DFT (r2SCAN) predicts that a Co3Al4(1 1 0) slab (space group #230) (slab: large) has an adsorption energy of C by r2SCAN of 1.61 eV, an adsorption energy of O by r2SCAN of -1.49 eV and an adsorption energy of C less that of O by r2SCAN of 3.10 eV.
DFT (r2SCAN) predicts that a Co31Pt9Cu6Ge2(0 0 1) slab (space group #8) has an adsorption energy of C by r2SCAN of 2.96 eV, an adsorption energy of CH3 by r2SCAN of 0.50 eV and an adsorption energy of C less that of CH3 by r2SCAN of 2.46 eV.
DFT (r2SCAN) gives the (001) surface of CoCdGe (space group P4/nmm) (slab: large) an adsorption energy of C by r2SCAN of 3.84 eV, an adsorption energy of CH3 by r2SCAN of 0.42 eV and an adsorption energy of C less that of CH3 by r2SCAN of 3.42 eV.
DFT (r2SCAN) gives Ni6Cu3Ga2Si (space group #164) an adsorption energy of C by r2SCAN of 1.94 eV, an adsorption energy of CH3 by r2SCAN of 0.43 eV and an adsorption energy of C less that of CH3 by r2SCAN of 1.51 eV.
DFT (r2SCAN) predicts that the (110) surface of Ru2VSi (space group Fm-3m) (slab: large) has an adsorption energy of C by r2SCAN of 1.73 eV, an adsorption energy of O by r2SCAN of -1.01 eV and an adsorption energy of C less that of O by r2SCAN of 2.74 eV.
DFT (r2SCAN) gives a BaSrRh4As4(0 1 0) slab (space group #65) an adsorption energy of C by r2SCAN of 3.38 eV.
DFT (r2SCAN) gives a MoSi2(0 0 1) slab (space group #70) (slab: large) an adsorption energy of C by r2SCAN of 1.69 eV, an adsorption energy of O by r2SCAN of -0.87 eV and an adsorption energy of C less that of O by r2SCAN of 2.56 eV.
DFT (r2SCAN) predicts that a KIrPtSiAs(0 0 1) slab (space group #44) (slab: large) has an adsorption energy of C by r2SCAN of 4.47 eV.
DFT (r2SCAN) predicts that a Co3Cu4(0 0 1) slab (space group #139) (slab: large) has an adsorption energy of C by r2SCAN of 2.36 eV, an adsorption energy of O by r2SCAN of 0.21 eV and an adsorption energy of C less that of O by r2SCAN of 2.16 eV.
DFT (r2SCAN) gives Pd4In3Ge (space group R3) (slab: large) an adsorption energy of C by r2SCAN of 3.85 eV, an adsorption energy of CH3 by r2SCAN of 0.79 eV and an adsorption energy of C less that of CH3 by r2SCAN of 3.06 eV.
DFT (r2SCAN) gives a Co8Ga7Ge5(1 1 -1) slab (space group #1) an adsorption energy of C by r2SCAN of 2.31 eV, an adsorption energy of CH3 by r2SCAN of 0.29 eV and an adsorption energy of C less that of CH3 by r2SCAN of 2.02 eV.
DFT (r2SCAN) gives Mg14Rh6IrCu21 (space group #148) (remark: +2.45 eV on another face) an adsorption energy of C by r2SCAN of 2.84 eV.
DFT (r2SCAN) predicts that the (10-11) surface of Pd4In3Al (space group R3) (slab: large) has an adsorption energy of C by r2SCAN of 3.94 eV, an adsorption energy of CH3 by r2SCAN of 0.99 eV and an adsorption energy of C less that of CH3 by r2SCAN of 2.95 eV.
DFT (r2SCAN) gives a Co18Pt6Cu3Si(0001) slab (space group #164) (slab: large) an adsorption energy of C by r2SCAN of 3.73 eV, an adsorption energy of CH3 by r2SCAN of 0.74 eV and an adsorption energy of C less that of CH3 by r2SCAN of 2.99 eV.
DFT (r2SCAN) predicts that the (0001) surface of Co15Pt5Cu3Ga (space group P-3m1) (slab: large) has an adsorption energy of C by r2SCAN of 4.30 eV, an adsorption energy of CH3 by r2SCAN of 0.83 eV and an adsorption energy of C less that of CH3 by r2SCAN of 3.47 eV.
DFT (r2SCAN) predicts that a FeGa2(1 0 0) slab (space group #123) (slab: large) has an adsorption energy of C by r2SCAN of 2.64 eV, an adsorption energy of O by r2SCAN of -0.69 eV and an adsorption energy of C less that of O by r2SCAN of 3.33 eV.
DFT (r2SCAN) gives a Ni6Cu3GaSi2(0001) slab (space group #164) (slab: large) an adsorption energy of C by r2SCAN of 4.63 eV, an adsorption energy of CH3 by r2SCAN of 0.72 eV and an adsorption energy of C less that of CH3 by r2SCAN of 3.91 eV.
DFT (r2SCAN) gives a filled β-Mn-type Mo3Pt2N(1 1 0) slab (slab: large) an adsorption energy of C by r2SCAN of 1.18 eV, an adsorption energy of O by r2SCAN of -1.36 eV and an adsorption energy of C less that of O by r2SCAN of 2.54 eV.
DFT (r2SCAN) gives a Ti7Pd11In2(0 0 1) slab (space group #123) an adsorption energy of C by r2SCAN of 3.95 eV.
DFT (r2SCAN) gives YPt2B (space group #180) (slab: large) (remark: +1.96 eV and +2.33 eV on other faces) an adsorption energy of C by r2SCAN of 1.86 eV.
DFT (r2SCAN) predicts that a Mn3P(1 1 0) slab (space group #82) (slab: large) has an adsorption energy of C by r2SCAN of 2.95 eV, an adsorption energy of O by r2SCAN of -0.60 eV and an adsorption energy of C less that of O by r2SCAN of 3.56 eV.
DFT (r2SCAN) predicts that a Rb4Ir4Pt4Ge3SiAs4(0 0 1) slab (space group #99) (slab: large) has an adsorption energy of C by r2SCAN of 3.88 eV.
DFT (r2SCAN) gives a Co15Pt5Cu7Ge(0001) slab (space group #164) (slab: large) an adsorption energy of C by r2SCAN of 4.47 eV, an adsorption energy of CH3 by r2SCAN of 0.98 eV and an adsorption energy of C less that of CH3 by r2SCAN of 3.49 eV.
DFT (r2SCAN) gives an Ir2Be2Zn(1 1 0) slab (space group #139) an adsorption energy of C by r2SCAN of 1.73 eV.